Computed values

anatase TiO2 [I41/amd], Mg on Ti's site next to interstitial H, charge -1, atom: O with 2 Ti at 1.86 Å and 1 Mg at 2.10 Å, 2.1 Å from the defect by r2SCAN => Bader charge of O (ground state) -1.18 e, change in the Bader charge of O (from the perfect crystal) -0.02 e
Na–Zr pair (neutral atoms, isolated), for the lowest-energy unrestricted determinant found by scalar-relativistic r2SCAN => net number of unpaired spins (0.5 Å apart) 1, net number of unpaired spins (0.6 Å apart) 1, net number of unpaired spins (0.7 Å apart) 1, net number of unpaired spins (0.8 Å apart) 1, net number of unpaired spins (0.9 Å apart) 1, net number of unpaired spins (1 Å apart) 1